DFT results

L12 Pt3Ag (Pm-3m), Mo substituting for Pt, 1 in 24 | DFT (r2SCAN) | density of states within about 0.4 eV of the Fermi energy: 0.745 states/eV per atom
AlPd$_6$Y (P4/mmm, tetragonal), neutral Y-on-Pd antisite defect (next to 8 Pd and 4 Y), calculated in a cell of 32 atoms | DFT (PBEsol) | density of states within about 0.4 eV of the Fermi energy: 0.442 states/eV per atom
Zr3InC (Pm-3m), Nb substituting for Zr, 16.7% Nb | DFT (r2SCAN) | density of states within about 0.4 eV of the Fermi energy: 0.565 states/eV per atom
In$_2$Bi$_2$AgAu$_3$ (Pmmm, orthorhombic) | DFT (PBEsol) | density of states within about 0.4 eV of the Fermi energy: 0.404 states/eV per atom
Ca$_5$Ge$_3$H (I4/mcm, tetragonal) | SOGGA11 | density of states within about 0.4 eV of the Fermi energy: 0.493 states/eV per atom
L12 Pt3In (Pm-3m) | vdW-DF3-opt2 | density of states within about 0.4 eV of the Fermi energy: 0.712 states/eV per atom
Zn$_2$Mg$_2$BaGe$_2$ (R$\bar{3}$m, rhombohedral), Sb substitutional on Ge, substitution level 1/8 | HSEsol | density of states within about 0.4 eV of the Fermi energy: 0.181 states/eV per atom
Sc3AgAl3Ge2 (P31m), neutral Al vacancy, 27-atom cell | r2SCAN+SOC | density of states within about 0.4 eV of the Fermi energy: 0.463 states/eV per atom